formula, symmetry, method, remark, result
Ag1 Sc1 Se2, #10, LDA, -, hole mass (harmonic mean over directions) 0.258 m_e
Al3 In1 P3 Sb1, #38, r²SCAN, doubtful: the gap is so narrow that the bands may be inverted, hole mass (harmonic mean over directions) 0.227 m_e
CdSnO3, Cmcm, r2SCAN+rVV10, -, hole mass (harmonic mean over directions) 2.809 m_e
Pt1 S2 Se4 Sn2, #156, r2SCAN+rVV10, -, hole mass (harmonic mean over directions) 1.125 m_e; shear modulus (Hill average) 23.55 GPa; Young's modulus (Hill average) 58.68 GPa; elastic constant C11 140.1 GPa; elastic constant C12 38.95 GPa
Na5LiO6, Cm, GGA-PBEsol, doubtful, hole mass (harmonic mean over directions) 3.980 m_e
LiAlSe2, P-3m1, r²SCAN, -, hole mass (harmonic mean over directions) 0.497 m_e
Li1 Nb1 Os1 Pb1, #216, LDA, -, hole mass (harmonic mean over directions) 0.476 m_e; shear modulus (Hill average) 59.82 GPa; Young's modulus (Hill average) 161.4 GPa; elastic constant C11 233.7 GPa; elastic constant C12 150.0 GPa
CsRb2Na3As2, R-3m, r²SCAN, doubtful, hole mass (harmonic mean over directions) 1.357 m_e
Ba2 Ga1 Nb1 O6, #225, LDA, doubtful, hole mass (harmonic mean over directions) 1.266 m_e
I1 Lu1 Mo1 O4, #12, r²SCAN, doubtful, hole mass (harmonic mean over directions) 0.773 m_e
Ba2 Ga1 O6 Ta1, #225, r2SCAN+D3(BJ), doubtful, hole mass (harmonic mean over directions) 1.304 m_e
Tl3VSe3S, R3m, vdW-DF2, -, hole mass (harmonic mean over directions) 1.046 m_e; highest zone-centre vibration of the computed cell 427.7 cm⁻¹; energy of mixing from Tl3VS4 and Tl3VSe4 in the I-43m structure -1.934 meV/atom
At3 Ca1 Na1, #194, r²SCAN, -, hole mass (harmonic mean over directions) 0.876 m_e
Br3 Cd1 Cl3 Rb1 Sb1, #1, r²SCAN, doubtful, hole mass (harmonic mean over directions) 3.814 m_e
K1 Na1 Rb1 Sb1, #186, rSCAN, -, hole mass (harmonic mean over directions) 0.757 m_e
C3 Si2 Ti1, #186, r²SCAN, -, hole mass (harmonic mean over directions) 0.702 m_e